Computed values

Q: What does rev-vdW-DF2 give for C<sub>2</sub>H<sub>5</sub>(ads) on Ru(0001) at a preadsorbed hfac coverage of 1.3 nm⁻² (1.59 nm² cell, hfac: hexafluoroacetylacetonate)?
A: The net Bader charge on the adsorbate is -0.14 e, the work function change on adsorption is -0.24 eV and the highest harmonic wavenumber of the adsorbate is 3043 cm-1.

Task: estimate the rev-vdW-DF2 result for RhH(PF3)4 adsorbed on Rh(111) precovered with 7.6 H per nm² (1.57 nm² cell).
Answer: net Bader charge on the adsorbate -0.40 e, work function change on adsorption 0.38 eV and highest harmonic wavenumber of the adsorbate 1226 cm-1